Calculated properties

1. Sr2Ti2As2OF2 (I4/mmm): DFT (r2SCAN) density of states within about 0.4 eV of the Fermi level 0.334 states/eV per atom
2. (0 0 1)-oriented Ca$_3$Si$_4$Zn$_2$ surface (C2/m), 16.2 Å film: DFT (r2SCAN) mean distance to the nearest neighbour 2.600 Å, distance between the film's outermost nuclei 14.29 Å, shortest distance between two atoms 2.354 Å
3. Ca$_2$Sr$_5$ (C2/m), point defect Ba$_{Ca}$, 1 in 8: DFT-PBEsol density of states within about 0.4 eV of the Fermi level 1.353 states/eV per atom
4. Nb$_6$Ni$_7$, (10$\bar{1}$1)-oriented slab, about 8 Å thick, with Ta for the outermost Nb: hybrid DFT (HSE06) density of states within about 0.2 eV of the Fermi level 0.734 states/eV per atom
5. As$_2$Te$_5$ (C2/m): rVV10 density of states within about 0.4 eV of the Fermi level 0.236 states/eV per atom
6. Al$_2$Ga$_2$InN$_6$Y (C2): DFT-PBEsol mean electron effective mass 0.22 electron masses
7. C$_2$MgZr$_3$ (P6$_3$/mmc), neutral point defect V$_{Mg}$, 36-atom cell: DFT (r2SCAN) density of states within about 0.4 eV of the Fermi level 0.496 states/eV per atom
8. Sn3Cl8 (P21/c): r²SCAN+rVV10 volume 27.0 Å³ per atom
9. InAlO3, (100) film, about 10 Å thick (on the ordered crystal's own axes), with S for the outermost O: DFT (LDA) calculated smallest direct gap 1.657 eV
10. AlInGa6As2Sb6 (Cm): DFT (r2SCAN) calculated band gap 0.00 eV
11. Br$_4$CrLi (P2/m), isolated sheet, 2 layers: rVV10 cleavage energy 0.31 J/m²
12. InGaF6 (P-31c), neutral In vacancy, 48-atom cell: DFT (r2SCAN) net spin moment of the cell 3 μB, largest spin moment on one atom 0.481 μB
13. Al$_2$Co$_4$NbTi (P$\bar{4}$m2), point defect Ta$_{Nb}$, 1 in 4: DFT (r2SCAN) lattice constant a 3.540 Å, lattice constant c 8.032 Å, mean distance from the doped site to its 12 nearest neighbours 2.626 Å, change in volume per atom -0.038 %
14. Sr2In2O5 (C2/m): DFT-PBEsol shear modulus (Hill average) 48.96 GPa, Young's modulus (Hill average) 129.5 GPa, Poisson's ratio (Hill average) 0.323, longitudinal speed of sound in a polycrystal 5.537 km/s, transverse speed of sound in a polycrystal 2.834 km/s
15. Al$_3$Zn$_3$Zr$_2$ (Pmmm), point defect Hf$_{Zr}$, 1 in 8: DFT-PBEsol density of states within about 0.4 eV of the Fermi level 0.288 states/eV per atom
16. (1 0 1)-oriented Te$_4$Ti$_5$ surface (I4/m), 3.4 Å film: DFT-PBEsol work function 4.34 eV
17. VH4O2I2 (C2/m): DFT (r2SCAN) volume 19.3 Å³ per atom
18. CoCu$_5$Ni$_2$ (R3m): PET-OMat-S (machine-learned potential) volume 11.4 Å³ per atom
19. (1 0 0)-oriented Rh$_3$W surface (Pmmn), 4.3 Å film: HISS (remark: doubtful: it includes the strain energy of another functional's geometry) surface energy 2.73 J/m²
20. (1 1 0)-oriented AsTa$_3$ surface (I$\bar{4}$), 14.5 Å film: DFT-PBEsol density of states within about 0.2 eV of the Fermi level 0.721 states/eV per atom
21. stannite copper cadmium tin selenide, point defect Hf$_{Sn}$, 1 in 4: DFT (r2SCAN) lattice constant a 5.858 Å, lattice constant c 11.44 Å, mean distance from the doped site to its 4 nearest neighbours 2.528 Å, change in volume per atom -0.243 %
22. Li2PtF6 (P42/mnm), (100) surface, 4.6 Å film: HISS calculated smallest direct gap 3.197 eV
23. NbMo15 (Pm-3m), neutral Mo vacancy (site 4 of 4), 32-atom cell: BEEF-vdW density of states within about 0.4 eV of the Fermi level 0.636 states/eV per atom
24. (1 1 0)-oriented LaMg$_8$ surface (I4/mmm), 6.8 Å film: DFT (r2SCAN) work function 3.44 eV
25. Sn4TeS7, sheet: AM05 (remark: doubtful) electron affinity 5.41 eV
26. platinum ditelluride, point defect Sn$_{Pt}$ in a sheet, 1 in 12: DFT (r2SCAN) substitution energy 0.72 eV
27. Au$_2$BaGaMg (I$\bar{4}$m2), neutral point defect V$_{Au}$, 25-atom cell, from the pure elements: DFT-PBEsol formation energy 1.45 eV
28. C$_2$PtTi$_3$ (P6$_3$/mmc), point defect Si$_{C}$, 1 in 16: DFT-PBEsol substitution energy 3.58 eV
29. ordered Co$_3$Al$_{1.5}$Ga$_{2.5}$ (Pm): DFT-PBEsol volume 12.6 Å³ per atom
30. NbW3Al2N6 (P1): r²SCAN+SOC density of states within about 0.4 eV of the Fermi level 0.373 states/eV per atom
31. (1 1 0)-oriented B2 neptunium monoarsenide surface, 12.1 Å film: MS-PBEl density of states within about 0.2 eV of the Fermi level 2.586 states/eV per atom, spin polarisation near the Fermi level 94.01 %, largest spin moment on one atom 3.971 μB
32. (0001)-oriented Sn$_2$Ta surface (P6$_2$22), 7.4 Å film: optPBE-vdW (remark: doubtful: it includes the strain energy of another functional's geometry) surface energy 1.28 J/m²